First-principles data

crystal; system; method; remark; result
pristine ruthenium (0001) substrate; "C atom (bonded to 2 H and 2 C; one of 2 alike) of intact adsorbed BuNH2, adsorbate coverage of 0.99 per nm²"; r2SCAN ΔSCF on r2SCAN+rVV10 geometries; its lab check passed, but had no case like this; C 1s XPS peak position on a Fermi-referenced binding-energy scale calibrated with one measured line 284.82 eV
amorphous SiO2 with 4.1 Si-CH3 per nm²; "C atom (in C4H8O; bonded to 2 H and 2 C; one of 2 alike) of reacted butanal (turned into C5H11O (with CH3 from the slab, on Si)), coverage 0.69 per nm²"; HSE06 ΔSCF on r2SCAN+rVV10 geometries; "its lab check passed, but had no case like this; one small patch, and a learned potential made the glass; other products may be lower"; C 1s BE (vs. E_vac of the adsorbate-free surface, one-point calibration to experiment) 289.42 eV